Calculated properties

r2SCAN+rVV10 gives Ba2NiRhBr [P-6m2] a magnetic moment of 0.00 μB/atom.